| formula | space group | case | method | defect formation energy [eV] |
|---|---|---|---|---|
| Mg$_6$AuBi$_2$ | P$\bar{6}$2m, hexagonal | Mg$_{Bi}^{0}$, 27-atom cell, μ$_i$ = μ$_i$(pure element) | GGA-PBEsol | 1.46 |